GGA-PBEsol run on ZrO2:Sc,Cl (Pbcn, Sc cation fraction 3.12%, Cl anion fraction 1.56%), stress-free, Zr31ScO63Cl SQS supercell, one configuration (remark: not checked against measurements) finished: calculated energy band gap (counting any defect levels) = 4.2 eV
HSE06 on r2SCAN+rVV10 geometries run on Mg-doped rocksalt ZnS with 25% of the cation sites substituted, stress-free, Zn36Mg12S48 SQS supercell, one configuration (remark: this method missed its lab check) finished: calculated energy band gap (counting any defect levels) = 1.5 eV
HSE06 on r2SCAN+rVV10 geometries run on polar orthorhombic (Pca21) ZrO2 with Eu on 6.25% of the cation sites and compensating vacancies on 1.56% of the O sites, stress-free, one quasi-random Zr30Eu2O63 cell, lowest unconstrained path found for polarization reversal in 32 formula units (remark: 4f levels left out) finished: calculated energy band gap (at the transition state) = 5.4 eV
LDA run on Se-substituted zinc blende ZnO (8.33% of anion sites), unstrained Zn48O44Se4 supercell (remark: the same calculation in HSE06 missed its lab check) finished: calculated energy band gap (counting any defect levels) = 0.4 eV
HSE06 on r2SCAN+rVV10 geometries run on bilayer of H-WSTe (Te-W-S from the bottom) on H-WSTe (S-W-Te from the bottom) in AbA BaB stacking, stacking sequence read from the bottom up, capital letters denote anions (remark: not checked against measurements) finished: calculated energy band gap = 1.5 eV
LDA run on zinc blende GaN co-doped with 4.17% Sr and 4.17% Hf on the cation sites, stress-free, Ga44Sr2Hf2N48 SQS supercell, one configuration (remark: the same calculation in HSE06 missed its lab check) finished: calculated energy band gap (counting any defect levels) = 1.2 eV
LDA run on La-doped antipolar orthorhombic Pbca Hf0.5Zr0.5O2 with 12.5% La on the cation sites and 3.12% charge-compensating O vacancies on the O sites, epitaxial constraint: polar phase (001), biaxial strain -2%, orientation of lowest energy for this phase, 1 SQS, Hf14Zr14La4O62 (remark: not checked against measurements) finished: calculated energy band gap (counting any defect levels) = 3.7 eV
r²SCAN run on Y-doped antipolar orthorhombic Pbca HfO2 with 6.25% Y on the cation sites and 1.56% charge-compensating O vacancies on the O sites, epitaxial constraint: polar phase (001), biaxial strain +3%, orientation of lowest energy for this phase, 1 SQS, Hf30Y2O63 (remark: not checked against measurements) finished: calculated energy band gap (counting any defect levels) = 4.4 eV